Relaxed structures from a DFT study of the reaction PH2* → PH* + H* (decomposition of an adsorbed fragment; the group's H moves to a surface Si atom that is three or more bonds from its site, and its P atom bonds to a surface Si atom that is bonded to its site) at two neighbouring rebonded atoms at a step's foot (Si-PH2 and Si-H) on otherwise clean Si(001)-2×1 with rebonded SB steps

They can include metastable forms and reference structures, such as a clean host or a free molecule. Learned potentials proposed many of the starting structures, and made any amorphous part.

A slab (H67PSi204), relaxed in r2SCAN+rVV10 with the first 128 atoms held:
272
Lattice="15.3748 0 0 0 30.7495 0 0 0 22.5" pbc="T T F"
H 1.922 0.789 6
H 5.766 0.789 6
H 9.609 0.789 6
H 13.453 0.789 6
H 1.922 3.055 6
H 5.766 3.055 6
H 9.609 3.055 6
H 13.453 3.055 6
H 1.922 4.633 6
H 5.766 4.633 6
H 9.609 4.633 6
H 13.453 4.633 6
H 1.922 6.899 6
H 5.766 6.899 6
H 9.609 6.899 6
H 13.453 6.899 6
H 1.922 8.476 6
H 5.766 8.476 6
H 9.609 8.476 6
H 13.453 8.476 6
H 1.922 10.742 6
H 5.766 10.742 6
H 9.609 10.742 6
H 13.453 10.742 6
H 1.922 12.32 6
H 5.766 12.32 6
H 9.609 12.32 6
H 13.453 12.32 6
H 1.922 14.586 6
H 5.766 14.586 6
H 9.609 14.586 6
H 13.453 14.586 6
H 1.922 16.164 6
H 5.766 16.164 6
H 9.609 16.164 6
H 13.453 16.164 6
H 1.922 18.43 6
H 5.766 18.43 6
H 9.609 18.43 6
H 13.453 18.43 6
H 1.922 20.007 6
H 5.766 20.007 6
H 9.609 20.007 6
H 13.453 20.007 6
H 1.922 22.273 6
H 5.766 22.273 6
H 9.609 22.273 6
H 13.453 22.273 6
H 1.922 23.851 6
H 5.766 23.851 6
H 9.609 23.851 6
H 13.453 23.851 6
H 1.922 26.117 6
H 5.766 26.117 6
H 9.609 26.117 6
H 13.453 26.117 6
H 1.922 27.695 6
H 5.766 27.695 6
H 9.609 27.695 6
H 13.453 27.695 6
H 1.922 29.961 6
H 5.766 29.961 6
H 9.609 29.961 6
H 13.453 29.961 6
Si 1.922 1.922 6.968
Si 5.766 1.922 6.968
Si 9.609 1.922 6.968
Si 13.453 1.922 6.968
Si 1.922 5.766 6.968
Si 5.766 5.766 6.968
Si 9.609 5.766 6.968
Si 13.453 5.766 6.968
Si 1.922 9.609 6.968
Si 5.766 9.609 6.968
Si 9.609 9.609 6.968
Si 13.453 9.609 6.968
Si 1.922 13.453 6.968
Si 5.766 13.453 6.968
Si 9.609 13.453 6.968
Si 13.453 13.453 6.968
Si 1.922 17.297 6.968
Si 5.766 17.297 6.968
Si 9.609 17.297 6.968
Si 13.453 17.297 6.968
Si 1.922 21.14 6.968
Si 5.766 21.14 6.968
Si 9.609 21.14 6.968
Si 13.453 21.14 6.968
Si 1.922 24.984 6.968
Si 5.766 24.984 6.968
Si 9.609 24.984 6.968
Si 13.453 24.984 6.968
Si 1.922 28.828 6.968
Si 5.766 28.828 6.968
Si 9.609 28.828 6.968
Si 13.453 28.828 6.968
Si 0 1.922 8.327
Si 3.844 1.922 8.327
Si 7.687 1.922 8.327
Si 11.531 1.922 8.327
Si 0 5.766 8.327
Si 3.844 5.766 8.327
Si 7.687 5.766 8.327
Si 11.531 5.766 8.327
Si 0 9.609 8.327
Si 3.844 9.609 8.327
Si 7.687 9.609 8.327
Si 11.531 9.609 8.327
Si 0 13.453 8.327
Si 3.844 13.453 8.327
Si 7.687 13.453 8.327
Si 11.531 13.453 8.327
Si 0 17.297 8.327
Si 3.844 17.297 8.327
Si 7.687 17.297 8.327
Si 11.531 17.297 8.327
Si 0 21.14 8.327
Si 3.844 21.14 8.327
Si 7.687 21.14 8.327
Si 11.531 21.14 8.327
Si 0 24.984 8.327
Si 3.844 24.984 8.327
Si 7.687 24.984 8.327
Si 11.531 24.984 8.327
Si 0 28.828 8.327
Si 3.844 28.828 8.327
Si 7.687 28.828 8.327
Si 11.531 28.828 8.327
Si 3.844 3.833 9.616
Si 11.531 3.833 9.616
Si 0.001 3.853 9.615
Si 7.688 3.854 9.615
Si 3.864 11.522 9.618
Si 7.679 11.526 9.614
Si 11.56 11.523 9.606
Si 15.367 11.521 9.62
Si 3.829 26.907 9.618
Si 7.638 26.922 9.618
Si 11.516 26.907 9.618
Si 15.325 26.922 9.618
Si 3.862 15.376 9.676
Si 7.664 15.376 9.674
Si 11.547 15.375 9.677
Si 15.354 15.374 9.677
Si 3.873 19.217 9.714
Si 7.656 19.219 9.717
Si 11.558 19.218 9.712
Si 15.345 19.22 9.715
Si 3.883 23.063 9.669
Si 7.682 23.06 9.675
Si 11.571 23.064 9.668
Si 15.37 23.061 9.674
Si 0.001 7.712 9.784
Si 3.845 7.704 9.798
Si 7.686 7.711 9.783
Si 11.528 7.704 9.796
Si 0.003 30.736 9.793
Si 3.845 30.723 9.784
Si 7.69 30.736 9.792
Si 11.533 30.723 9.784
Si 1.922 3.839 10.939
Si 5.767 3.842 10.94
Si 9.609 3.84 10.94
Si 13.454 3.841 10.939
Si 1.928 11.469 10.888
Si 9.627 11.464 10.857
Si 1.886 26.939 10.886
Si 9.573 26.937 10.886
Si 5.771 11.56 10.953
Si 13.46 11.553 10.953
Si 1.92 15.344 10.973
Si 9.602 15.349 10.971
Si 1.923 19.215 11.017
Si 9.61 19.214 11.016
Si 1.945 23.075 10.961
Si 9.634 23.074 10.96
Si 5.726 26.864 10.971
Si 13.413 26.866 10.971
Si 5.764 15.411 11.084
Si 13.449 15.404 11.084
Si 5.785 23.026 11.079
Si 13.473 23.028 11.079
Si 1.917 7.726 11.234
Si 9.597 7.729 11.231
Si 13.458 7.745 11.228
Si 5.773 7.75 11.234
Si 5.763 19.221 11.189
Si 13.448 19.226 11.181
Si 1.931 30.699 11.228
Si 5.763 30.685 11.227
Si 9.618 30.698 11.228
Si 13.451 30.686 11.227
Si 1.924 13.364 12.197
Si 9.611 13.356 12.175
Si 1.916 25.044 12.205
Si 9.603 25.041 12.206
Si 5.783 13.442 12.347
Si 1.924 17.254 12.317
Si 9.604 17.257 12.324
Si 1.941 21.171 12.311
Si 9.627 21.169 12.31
Si 13.445 13.433 12.35
Si 5.789 24.983 12.358
Si 13.478 24.985 12.359
Si 2.028 2.007 12.459
Si 5.664 2 12.455
Si 9.717 2.005 12.459
Si 13.353 2.001 12.455
Si 1.813 5.671 12.458
Si 5.871 5.683 12.458
Si 9.499 5.673 12.46
Si 13.557 5.682 12.454
Si 1.919 9.787 12.535
Si 5.781 9.833 12.531
Si 9.592 9.807 12.498
Si 13.456 9.821 12.528
Si 1.84 28.64 12.537
Si 9.526 28.638 12.537
Si 5.777 17.26 12.57
Si 13.457 17.263 12.555
Si 5.753 21.185 12.564
Si 13.442 21.187 12.563
Si 5.87 28.623 12.553
Si 13.557 28.625 12.554
Si 0.001 2.904 13.195
Si 7.688 2.898 13.196
Si 3.845 4.783 13.19
Si 11.531 4.783 13.189
Si 3.848 27.731 13.343
Si 11.535 27.732 13.341
Si 0.043 13.042 13.574
Si 3.809 13.048 13.57
Si 11.485 12.995 13.581
Si 7.755 13.074 13.58
Si 3.801 25.283 13.574
Si 11.488 25.285 13.574
Si 0.038 25.493 13.614
Si 7.725 25.483 13.614
Si 11.506 10.516 13.715
Si 0.008 10.57 13.701
Si 3.841 10.576 13.681
Si 7.704 10.58 13.742
Si 7.799 17.116 13.844
Si 0.104 17.159 13.817
Si 3.745 17.166 13.814
Si 11.437 17.181 13.815
Si 0.105 21.295 13.792
Si 7.792 21.275 13.791
Si 3.734 21.386 13.835
Si 11.423 21.397 13.834
Si 3.848 2.555 13.901
Si 11.536 2.555 13.902
Si 7.684 5.128 13.91
Si 15.37 5.134 13.909
Si 0.029 27.988 13.988
Si 7.716 27.982 13.986
Si 0.959 23.481 14.418
Si 8.64 23.467 14.42
Si 10.596 15.014 14.482
Si 0.777 15.02 14.698
Si 3.059 15.025 14.687
Si 3.065 19.268 14.715
Si 10.715 19.281 14.673
Si 0.808 19.237 14.759
Si 8.462 19.215 14.79
Si 8.365 15.012 14.911
H 11.498 10.041 15.128
Si 3.185 23.439 15.054
Si 10.869 23.443 15.053
H 7.626 8.51 15.573
P 7.894 9.872 15.889
H 6.537 10.154 16.212

A slab (H67PSi204), relaxed in r2SCAN+rVV10 with the first 128 atoms held:
272
Lattice="15.3748 0 0 0 30.7495 0 0 0 22.5" pbc="T T F"
H 1.922 0.789 6
H 5.766 0.789 6
H 9.609 0.789 6
H 13.453 0.789 6
H 1.922 3.055 6
H 5.766 3.055 6
H 9.609 3.055 6
H 13.453 3.055 6
H 1.922 4.633 6
H 5.766 4.633 6
H 9.609 4.633 6
H 13.453 4.633 6
H 1.922 6.899 6
H 5.766 6.899 6
H 9.609 6.899 6
H 13.453 6.899 6
H 1.922 8.476 6
H 5.766 8.476 6
H 9.609 8.476 6
H 13.453 8.476 6
H 1.922 10.742 6
H 5.766 10.742 6
H 9.609 10.742 6
H 13.453 10.742 6
H 1.922 12.32 6
H 5.766 12.32 6
H 9.609 12.32 6
H 13.453 12.32 6
H 1.922 14.586 6
H 5.766 14.586 6
H 9.609 14.586 6
H 13.453 14.586 6
H 1.922 16.164 6
H 5.766 16.164 6
H 9.609 16.164 6
H 13.453 16.164 6
H 1.922 18.43 6
H 5.766 18.43 6
H 9.609 18.43 6
H 13.453 18.43 6
H 1.922 20.007 6
H 5.766 20.007 6
H 9.609 20.007 6
H 13.453 20.007 6
H 1.922 22.273 6
H 5.766 22.273 6
H 9.609 22.273 6
H 13.453 22.273 6
H 1.922 23.851 6
H 5.766 23.851 6
H 9.609 23.851 6
H 13.453 23.851 6
H 1.922 26.117 6
H 5.766 26.117 6
H 9.609 26.117 6
H 13.453 26.117 6
H 1.922 27.695 6
H 5.766 27.695 6
H 9.609 27.695 6
H 13.453 27.695 6
H 1.922 29.961 6
H 5.766 29.961 6
H 9.609 29.961 6
H 13.453 29.961 6
Si 1.922 1.922 6.968
Si 5.766 1.922 6.968
Si 9.609 1.922 6.968
Si 13.453 1.922 6.968
Si 1.922 5.766 6.968
Si 5.766 5.766 6.968
Si 9.609 5.766 6.968
Si 13.453 5.766 6.968
Si 1.922 9.609 6.968
Si 5.766 9.609 6.968
Si 9.609 9.609 6.968
Si 13.453 9.609 6.968
Si 1.922 13.453 6.968
Si 5.766 13.453 6.968
Si 9.609 13.453 6.968
Si 13.453 13.453 6.968
Si 1.922 17.297 6.968
Si 5.766 17.297 6.968
Si 9.609 17.297 6.968
Si 13.453 17.297 6.968
Si 1.922 21.14 6.968
Si 5.766 21.14 6.968
Si 9.609 21.14 6.968
Si 13.453 21.14 6.968
Si 1.922 24.984 6.968
Si 5.766 24.984 6.968
Si 9.609 24.984 6.968
Si 13.453 24.984 6.968
Si 1.922 28.828 6.968
Si 5.766 28.828 6.968
Si 9.609 28.828 6.968
Si 13.453 28.828 6.968
Si 0 1.922 8.327
Si 3.844 1.922 8.327
Si 7.687 1.922 8.327
Si 11.531 1.922 8.327
Si 0 5.766 8.327
Si 3.844 5.766 8.327
Si 7.687 5.766 8.327
Si 11.531 5.766 8.327
Si 0 9.609 8.327
Si 3.844 9.609 8.327
Si 7.687 9.609 8.327
Si 11.531 9.609 8.327
Si 0 13.453 8.327
Si 3.844 13.453 8.327
Si 7.687 13.453 8.327
Si 11.531 13.453 8.327
Si 0 17.297 8.327
Si 3.844 17.297 8.327
Si 7.687 17.297 8.327
Si 11.531 17.297 8.327
Si 0 21.14 8.327
Si 3.844 21.14 8.327
Si 7.687 21.14 8.327
Si 11.531 21.14 8.327
Si 0 24.984 8.327
Si 3.844 24.984 8.327
Si 7.687 24.984 8.327
Si 11.531 24.984 8.327
Si 0 28.828 8.327
Si 3.844 28.828 8.327
Si 7.687 28.828 8.327
Si 11.531 28.828 8.327
Si 3.845 3.834 9.615
Si 11.531 3.833 9.616
Si 0.001 3.853 9.615
Si 7.687 3.854 9.616
Si 0.02 11.529 9.626
Si 3.878 11.516 9.621
Si 7.681 11.527 9.613
Si 11.557 11.521 9.602
Si 3.827 26.907 9.618
Si 7.636 26.922 9.618
Si 11.515 26.906 9.619
Si 15.325 26.922 9.619
Si 3.859 15.375 9.681
Si 7.657 15.373 9.674
Si 11.54 15.376 9.674
Si 15.344 15.374 9.672
Si 3.872 19.217 9.711
Si 7.654 19.22 9.714
Si 11.559 19.217 9.714
Si 15.34 19.22 9.714
Si 0 23.061 9.676
Si 3.886 23.063 9.668
Si 7.687 23.06 9.676
Si 11.577 23.064 9.667
Si 0.009 7.713 9.782
Si 3.851 7.703 9.798
Si 7.682 7.711 9.784
Si 11.524 7.702 9.793
Si 0.003 30.736 9.793
Si 3.845 30.724 9.783
Si 7.689 30.736 9.792
Si 11.533 30.723 9.784
Si 1.923 3.843 10.937
Si 5.766 3.846 10.942
Si 9.609 3.839 10.94
Si 13.454 3.841 10.938
Si 1.951 11.5 10.923
Si 9.629 11.459 10.859
Si 13.471 11.573 10.937
Si 1.885 26.94 10.888
Si 9.571 26.934 10.887
Si 5.78 11.551 10.954
Si 9.597 15.345 10.97
Si 1.906 15.359 10.968
Si 1.919 19.219 11.009
Si 9.606 19.215 11.014
Si 1.951 23.077 10.963
Si 9.641 23.074 10.959
Si 5.724 26.865 10.97
Si 13.413 26.865 10.972
Si 5.759 15.398 11.091
Si 13.44 15.416 11.078
Si 5.788 23.026 11.079
Si 13.477 23.03 11.08
Si 1.921 7.734 11.235
Si 9.596 7.727 11.23
Si 13.461 7.732 11.214
Si 5.774 7.77 11.242
Si 5.761 19.22 11.184
Si 13.447 19.224 11.188
Si 1.931 30.701 11.228
Si 5.763 30.687 11.226
Si 9.617 30.698 11.227
Si 13.45 30.686 11.227
Si 1.941 13.404 12.235
Si 9.601 13.354 12.174
Si 1.916 25.044 12.207
Si 9.603 25.039 12.208
Si 13.432 13.446 12.342
Si 1.913 17.271 12.313
Si 9.6 17.256 12.321
Si 1.94 21.168 12.314
Si 9.628 21.168 12.31
Si 5.764 13.426 12.353
Si 5.787 24.983 12.357
Si 13.477 24.985 12.363
Si 2.031 2.009 12.457
Si 5.664 2.002 12.455
Si 9.716 2.005 12.459
Si 13.352 2.001 12.455
Si 1.817 5.674 12.458
Si 5.872 5.694 12.454
Si 9.499 5.672 12.459
Si 13.559 5.678 12.457
Si 5.725 9.849 12.54
Si 9.588 9.803 12.499
Si 13.439 9.812 12.503
Si 1.839 28.643 12.538
Si 9.524 28.638 12.536
Si 2.036 9.779 12.58
Si 5.781 17.257 12.559
Si 13.466 17.26 12.563
Si 5.757 21.184 12.562
Si 13.44 21.19 12.565
Si 5.868 28.625 12.551
Si 13.556 28.625 12.554
Si 0.002 2.901 13.191
Si 7.688 2.899 13.195
Si 3.85 4.787 13.19
Si 11.53 4.782 13.189
Si 3.846 27.734 13.342
Si 11.532 27.731 13.338
Si 0.051 10.714 13.394
Si 3.833 12.925 13.626
Si 11.479 12.999 13.58
Si 7.743 13.062 13.578
Si 0.035 13.153 13.579
Si 3.801 25.286 13.575
Si 11.487 25.288 13.578
Si 0.04 25.489 13.617
Si 7.722 25.481 13.615
Si 11.504 10.529 13.711
Si 7.683 10.563 13.732
Si 0.112 17.092 13.835
Si 3.752 17.146 13.792
Si 7.798 17.136 13.847
Si 11.437 17.175 13.808
Si 0.104 21.274 13.794
Si 7.795 21.258 13.791
Si 3.741 21.395 13.838
Si 11.426 21.426 13.843
Si 3.848 2.558 13.902
Si 11.536 2.554 13.903
Si 0 5.13 13.908
Si 7.682 5.129 13.906
Si 3.873 10.432 13.964
Si 0.028 27.986 13.985
Si 7.714 27.981 13.983
Si 2.915 14.946 14.403
Si 0.957 23.471 14.416
Si 8.628 23.463 14.419
Si 10.576 15.014 14.458
Si 10.642 19.298 14.545
Si 3.009 19.259 14.6
Si 0.781 19.198 14.74
Si 8.351 15.016 14.893
Si 8.422 19.22 14.867
Si 0.676 15.018 14.998
H 11.529 10.043 15.119
Si 3.184 23.442 15.052
Si 10.859 23.459 15.073
H 7.629 8.499 15.567
P 7.889 9.864 15.881
H 6.531 10.136 16.207

A slab (H67PSi204), relaxed in r2SCAN+rVV10 with the first 128 atoms held:
272
Lattice="15.3748 0 0 0 30.7495 0 0 0 22.5" pbc="T T F"
H 1.922 0.789 6
H 5.766 0.789 6
H 9.609 0.789 6
H 13.453 0.789 6
H 1.922 3.055 6
H 5.766 3.055 6
H 9.609 3.055 6
H 13.453 3.055 6
H 1.922 4.633 6
H 5.766 4.633 6
H 9.609 4.633 6
H 13.453 4.633 6
H 1.922 6.899 6
H 5.766 6.899 6
H 9.609 6.899 6
H 13.453 6.899 6
H 1.922 8.476 6
H 5.766 8.476 6
H 9.609 8.476 6
H 13.453 8.476 6
H 1.922 10.742 6
H 5.766 10.742 6
H 9.609 10.742 6
H 13.453 10.742 6
H 1.922 12.32 6
H 5.766 12.32 6
H 9.609 12.32 6
H 13.453 12.32 6
H 1.922 14.586 6
H 5.766 14.586 6
H 9.609 14.586 6
H 13.453 14.586 6
H 1.922 16.164 6
H 5.766 16.164 6
H 9.609 16.164 6
H 13.453 16.164 6
H 1.922 18.43 6
H 5.766 18.43 6
H 9.609 18.43 6
H 13.453 18.43 6
H 1.922 20.007 6
H 5.766 20.007 6
H 9.609 20.007 6
H 13.453 20.007 6
H 1.922 22.273 6
H 5.766 22.273 6
H 9.609 22.273 6
H 13.453 22.273 6
H 1.922 23.851 6
H 5.766 23.851 6
H 9.609 23.851 6
H 13.453 23.851 6
H 1.922 26.117 6
H 5.766 26.117 6
H 9.609 26.117 6
H 13.453 26.117 6
H 1.922 27.695 6
H 5.766 27.695 6
H 9.609 27.695 6
H 13.453 27.695 6
H 1.922 29.961 6
H 5.766 29.961 6
H 9.609 29.961 6
H 13.453 29.961 6
Si 1.922 1.922 6.968
Si 5.766 1.922 6.968
Si 9.609 1.922 6.968
Si 13.453 1.922 6.968
Si 1.922 5.766 6.968
Si 5.766 5.766 6.968
Si 9.609 5.766 6.968
Si 13.453 5.766 6.968
Si 1.922 9.609 6.968
Si 5.766 9.609 6.968
Si 9.609 9.609 6.968
Si 13.453 9.609 6.968
Si 1.922 13.453 6.968
Si 5.766 13.453 6.968
Si 9.609 13.453 6.968
Si 13.453 13.453 6.968
Si 1.922 17.297 6.968
Si 5.766 17.297 6.968
Si 9.609 17.297 6.968
Si 13.453 17.297 6.968
Si 1.922 21.14 6.968
Si 5.766 21.14 6.968
Si 9.609 21.14 6.968
Si 13.453 21.14 6.968
Si 1.922 24.984 6.968
Si 5.766 24.984 6.968
Si 9.609 24.984 6.968
Si 13.453 24.984 6.968
Si 1.922 28.828 6.968
Si 5.766 28.828 6.968
Si 9.609 28.828 6.968
Si 13.453 28.828 6.968
Si 0 1.922 8.327
Si 3.844 1.922 8.327
Si 7.687 1.922 8.327
Si 11.531 1.922 8.327
Si 0 5.766 8.327
Si 3.844 5.766 8.327
Si 7.687 5.766 8.327
Si 11.531 5.766 8.327
Si 0 9.609 8.327
Si 3.844 9.609 8.327
Si 7.687 9.609 8.327
Si 11.531 9.609 8.327
Si 0 13.453 8.327
Si 3.844 13.453 8.327
Si 7.687 13.453 8.327
Si 11.531 13.453 8.327
Si 0 17.297 8.327
Si 3.844 17.297 8.327
Si 7.687 17.297 8.327
Si 11.531 17.297 8.327
Si 0 21.14 8.327
Si 3.844 21.14 8.327
Si 7.687 21.14 8.327
Si 11.531 21.14 8.327
Si 0 24.984 8.327
Si 3.844 24.984 8.327
Si 7.687 24.984 8.327
Si 11.531 24.984 8.327
Si 0 28.828 8.327
Si 3.844 28.828 8.327
Si 7.687 28.828 8.327
Si 11.531 28.828 8.327
Si 3.844 3.833 9.616
Si 11.532 3.833 9.616
Si 0.001 3.853 9.615
Si 7.688 3.854 9.616
Si 3.869 11.522 9.616
Si 7.682 11.526 9.615
Si 11.563 11.523 9.606
Si 15.37 11.522 9.62
Si 3.828 26.907 9.618
Si 7.637 26.922 9.618
Si 11.516 26.907 9.618
Si 15.325 26.922 9.619
Si 3.862 15.377 9.676
Si 7.662 15.376 9.674
Si 11.547 15.376 9.677
Si 15.352 15.375 9.676
Si 3.873 19.216 9.714
Si 7.655 19.219 9.716
Si 11.558 19.218 9.712
Si 15.343 19.22 9.715
Si 3.886 23.063 9.668
Si 7.684 23.06 9.676
Si 11.573 23.063 9.668
Si 15.37 23.061 9.674
Si 0 7.712 9.785
Si 3.844 7.705 9.799
Si 7.686 7.71 9.782
Si 11.529 7.704 9.798
Si 0.003 30.735 9.792
Si 3.845 30.723 9.784
Si 7.689 30.736 9.792
Si 11.533 30.723 9.784
Si 1.922 3.839 10.939
Si 5.766 3.842 10.94
Si 9.61 3.839 10.94
Si 13.454 3.841 10.939
Si 1.935 11.474 10.886
Si 9.631 11.463 10.858
Si 1.886 26.935 10.887
Si 9.572 26.935 10.886
Si 5.773 11.561 10.954
Si 13.463 11.557 10.954
Si 9.602 15.349 10.971
Si 1.918 15.354 10.971
Si 1.922 19.213 11.014
Si 9.608 19.215 11.015
Si 1.947 23.072 10.957
Si 9.636 23.073 10.961
Si 5.725 26.864 10.971
Si 13.413 26.864 10.972
Si 5.762 15.412 11.087
Si 13.448 15.408 11.084
Si 5.786 23.025 11.08
Si 13.474 23.027 11.079
Si 1.914 7.729 11.236
Si 9.597 7.728 11.232
Si 13.46 7.747 11.232
Si 5.773 7.751 11.234
Si 5.761 19.221 11.189
Si 13.446 19.225 11.183
Si 1.931 30.695 11.228
Si 5.763 30.684 11.227
Si 9.617 30.697 11.227
Si 13.45 30.684 11.226
Si 1.93 13.372 12.192
Si 9.609 13.356 12.175
Si 1.914 25.039 12.206
Si 9.602 25.04 12.207
Si 5.782 13.442 12.349
Si 13.445 13.438 12.35
Si 1.922 17.258 12.322
Si 9.602 17.258 12.323
Si 1.94 21.17 12.305
Si 9.628 21.168 12.312
Si 5.788 24.982 12.358
Si 13.476 24.982 12.36
Si 2.03 2.004 12.457
Si 5.664 1.999 12.454
Si 9.717 2.004 12.459
Si 13.351 1.999 12.453
Si 1.812 5.67 12.46
Si 5.871 5.683 12.457
Si 9.501 5.672 12.46
Si 13.559 5.68 12.457
Si 1.918 9.793 12.536
Si 5.78 9.833 12.53
Si 9.59 9.807 12.499
Si 13.457 9.827 12.531
Si 1.839 28.636 12.54
Si 9.525 28.638 12.536
Si 5.779 17.262 12.572
Si 13.459 17.264 12.559
Si 5.753 21.183 12.565
Si 13.442 21.187 12.564
Si 5.867 28.622 12.553
Si 13.557 28.624 12.555
Si 0.001 2.897 13.192
Si 7.689 2.896 13.195
Si 3.845 4.781 13.19
Si 11.532 4.78 13.189
Si 3.846 27.729 13.346
Si 11.533 27.731 13.34
Si 3.81 13.038 13.574
Si 11.487 12.992 13.582
Si 0.051 13.071 13.569
Si 7.754 13.078 13.582
Si 3.8 25.28 13.575
Si 11.487 25.286 13.576
Si 0.038 25.48 13.615
Si 7.723 25.48 13.614
Si 11.504 10.515 13.715
Si 0.009 10.6 13.691
Si 3.84 10.56 13.694
Si 7.702 10.582 13.742
Si 7.801 17.122 13.848
Si 0.105 17.165 13.83
Si 3.75 17.171 13.82
Si 11.436 17.176 13.813
Si 0.108 21.274 13.79
Si 7.793 21.266 13.793
Si 3.731 21.387 13.831
Si 11.426 21.409 13.839
Si 3.848 2.553 13.901
Si 11.536 2.552 13.903
Si 7.684 5.125 13.907
Si 15.372 5.125 13.911
Si 0.028 27.981 13.989
Si 7.715 27.98 13.983
Si 0.954 23.464 14.421
Si 8.635 23.463 14.42
Si 10.581 15.008 14.465
Si 3.016 15.026 14.628
Si 10.687 19.285 14.618
Si 3.031 19.271 14.698
Si 0.737 15.033 14.776
Si 0.768 19.231 14.836
Si 8.445 19.215 14.825
Si 8.356 15.015 14.924
H 11.499 10.043 15.128
Si 3.182 23.435 15.054
Si 10.864 23.449 15.06
H 7.624 8.512 15.574
P 7.894 9.873 15.889
H 6.539 10.159 16.215
